r2SCAN gives As1 Co1 Te1 (Pmn21) a ΔH_f of -0.21 eV/atom.

r2SCAN predicts that ThCr2Si2-type LaCo2Si2 (I4/mmm) has a ΔH_f of -0.65 eV/atom.

r2SCAN predicts that Fe3 Pt12 Ru1 (P4/mmm) has a ΔH_f of -0.22 eV/atom.

r²SCAN+rVV10 predicts that C5H4LiNO3S (P-1) has a ΔH_f of -0.57 eV/atom.

r2SCAN predicts that Cu1 F6 Y1 (R-3) has a ΔH_f of -3.02 eV/atom.

r2SCAN gives Co1 Ni2 Sn4 (C2/m) a ΔH_f of -0.07 eV/atom.

r²SCAN+rVV10 predicts that Sr2InN (P21/m) has a ΔH_f of -0.62 eV/atom.

r²SCAN+rVV10 gives Mg1 Pa2 Rb2 Se6 (C2/m) a ΔH_f of -1.59 eV/atom.